{"formula": "CoTi5", "sg": "Cmmm, no. 65", "xc": "PET-OMat-S (machine-learned potential)", "remark": "without LO-TO splitting", "top optical phonon [cm-1]": 265}
{"formula": "Ru2MoNb3", "sg": "P4/mmm, no. 123", "case": "+1.5% uniaxial strain along [001]", "xc": "MS0", "energy relative to the unstrained cell [meV/atom]": 3.085, "uniaxial stress, positive in tension [GPa]": 4.489}
{"formula": "W2Ba3O9", "sg": "R-3m, no. 166", "case": "at 6 GPa", "xc": "DFT-r2SCAN", "theoretical band gap [eV]": 3.2}
{"formula": "CrAsSe", "sg": "Pca21", "case": "spins parallel", "xc": "M06-SX", "largest spin moment on one atom [μB]": 3.295}